Simulation summary

formula & space group & case & theory & remark & result & experimental value \\
\hline
Mo$_{2}$S$_{3}$Se & P3m1 & neutral molybdenum interstitial, 24-atom cell, from the pure elements & optB88-vdW & doubtful: it includes the strain energy of another functional's geometry & E$_{form}$ 3.2 eV & - \\
(100)-oriented PdPtTi$_{2}$Si$_{2}$ surface & Pmn2$_{1}$ & 7.6 Å film & revTPSS & - & vacuum work function 4.5 eV & - \\
(110)-oriented ReTaSi$_{4}$ surface & C2/m & 9.0 Å film & vdW-DF2 & doubtful: it includes the strain energy of another functional's geometry & surface energy 1.3 J m-2 & - \\
ZnMgO$_{2}$ & P3m1 & neutral vacant zinc site, under +2% of biaxial strain in the (0001) plane, 36-atom cell, from the pure elements & r²SCAN+D3(BJ) & - & E$_{form}$ 6.3 eV & - \\
Ruddlesden-Popper MnSr$_{2}$O$_{4}$ & - & - & GGA-PBE & - & lattice constant a 3.808 Å; c-axis length 12.60 Å & a = 3.79, c = 12.43 Å (K2MgF4 type) \\
(11-20)-oriented PbSb2O6-type CaSb$_{2}$O$_{6}$ surface & P-31m & 10.5 Å film & HSE06@PBE & - & computed energy gap 3.6 eV & bulk CaSb2O6 (layered structure, P-31m): band gap 3.6 eV \\
(110)-oriented Co$_{2}$BeSi surface & Fm-3m & 9.4 Å film & GGA-PBEsol & - & vacuum work function 5.2 eV & - \\
(110)-oriented rock-salt NaBr surface & - & 10.5 Å film & GGA-PBEsol & - & surface energy 0.3 J m-2 & NaBr (Fm-3m): surface energy 0.178 J/m² ((001) face, extrapolated to 0 K, cleavage or contact angle) \\